DFT results

FePd6AlB (P4) was studied in r²SCAN, where its average volume per atom equals 14.0 Å3/atom. monoclinic Mn₂CrSbS₆ (C2/c) was studied in r²SCAN+rVV10, where its ΔE_f equals -0.78 eV per atom.